First-principles data

Within hybrid DFT (HSE06), C on Si's site next to vanadium (V, which isn't a vacancy) on Si's site in 4H-SiC (space group P63mc) (4H polytype, charge -1, spin 1, on the quasi-cubic site of Si and the quasi-cubic site of Si, about C1 symmetry, nucleus: Si with 4 C at 1.88 to 1.92 Å, 3.03 Å from the atom with the most spin) (remark: the isotropic part lacks core polarization) is found to have an eigenvalue of A(²⁹Si) closest to zero of -14.1 MHz, an intermediate-magnitude principal value of the ²⁹Si hyperfine tensor of -14.5 MHz and a ²⁹Si HF tensor principal value A_ii (largest in magnitude) of -16.6 MHz.